With DFT-r2SCAN, we obtain for Zn segregated at the Σ7 (321)[-111] symmetric tilt grain boundary in fcc Ir (lowest-energy site, one solute atom per 0.83 nm²) a distance from the Zn solute to the nearest Ir atom of 2.51 angstrom, a Bader charge of the zinc solute of 0.65 e and a V_Vor(Zn solute) of 15.8 Å3.